The (010) face of Ta₇Re₄B₄ [No. 71] was studied in r²SCAN, where its E_surf equals 4.0 J/m². Sr₄Pt₆O₁₉ [No. 197] (wavelength: 633, thickness: 10) was studied in PBEsol, for the best-conducting or the mean polarisation (remark: above a zero of ε1 at 1.11 eV that is too damped to count), where its first plasmon energy Ep (best-conducting or mean polarisation) equals 22.92 eV.